Simulation summary

When the reaction N2H4* → 2 NH2* on Mo(110) precovered with 3.6 PF3 per nm² (1.12 nm² cell) is calculated with RPBE//rev-vdW-DF2 (remark: any barrier to entering the layer is left out), the apparent activation barrier, referenced to the gas-phase reactant is -0.96 eV.